Simulation summary

| formula | symmetry | method | result |
|---|---|---|---|
| YScS<sub>2</sub>(10-14) surface | R-3m | r2SCAN meta-GGA | vacuum work function 2.5 eV |
| BaMg<sub>2</sub>O<sub>3</sub> | C2/m | r2SCAN meta-GGA | volume 16 Å³ per atom |